We ran PBEsol on Al2GaInN3P (R3m) (superlattice with 1/1 periodicity) and found that its volume per atom is 13.8 Å³ per atom.
We ran HSE06 on ordered Sn0.5Si0.5O2 (Cmmm) and found that its volume per atom is 9.8 Å³ per atom.